First-principles data

| Crystal | Symmetry | Method | Result | experimental value |
|---|---|---|---|---|
| Ca$_2$CrVO$_6$ | P2$_1$/c | r2SCAN+U | density 4.36 g/cm³ | - |
| Na$_2$Gd$_2$Ti$_3$O$_{10}$ | I4/mmm | r2SCAN meta-GGA | density 5.40 g/cm³; cohesive energy 6.31 eV/atom | - |
| TiTc$_2$Al | Fm$\bar{3}$m | r2SCAN meta-GGA | density 7.83 g/cm³; energy above competing phases 113 meV/atom; cohesive energy 5.61 eV/atom; states at Fermi level 1.19 per eV per atom | - |
| Gd$_4$Ni$_3$ | I$\bar{4}$3d | DFT (PBE) | density 8.49 g/cm³; energy above competing phases 67 meV/atom; cohesive energy 4.43 eV/atom; states at Fermi level 0.65 per eV per atom | - |
| Ba$_2$Ac$_4$CoIn$_2$ | Immm | r2SCAN meta-GGA | density 7.00 g/cm³; energy above competing phases 100 meV/atom; cohesive energy 3.28 eV/atom; states at Fermi level 0.78 per eV per atom | - |
| GeO2 | Pnma | r2SCAN+rVV10 | density 5.81 g/cm³; energy above competing phases 75 meV/atom; cohesive energy 5.08 eV/atom | GeO2 (amorphous): density 3.64 g/cm³; GeO2 (phase not stated): cohesive energy 340.9 kcal/mol (atomization energy per formula unit) |
| Lu$_{12}$Ni$_2$In$_3$ | I4/mmm | r2SCAN meta-GGA | density 9.92 g/cm³; energy above competing phases 8 meV/atom; cohesive energy 4.37 eV/atom; states at Fermi level 0.79 per eV per atom | - |
| UNSe | P4/nmm | r2SCAN+rVV10 | density 10.72 g/cm³; energy above competing phases -109 meV/atom; cohesive energy 6.18 eV/atom; states at Fermi level 0.55 per eV per atom | - |
| HfSe5 | Cmcm | r2SCAN+rVV10 | density 6.11 g/cm³; energy above competing phases 29 meV/atom; cohesive energy 4.12 eV/atom; states at Fermi level 0.00 per eV per atom | - |
| CuInP$_2$Se$_6$ | P31c | r2SCAN meta-GGA | density 4.69 g/cm³; energy above competing phases -3 meV/atom; cohesive energy 3.13 eV/atom | - |
| Rb2Y2NF5 | P4/mmm | r2SCAN meta-GGA | density 4.24 g/cm³; cohesive energy 5.12 eV/atom | - |
| Na$_2$U$_3$F$_{12}$ | P3 | DFT (PBEsol) | density 6.88 g/cm³; states at Fermi level 0.95 per eV per atom | - |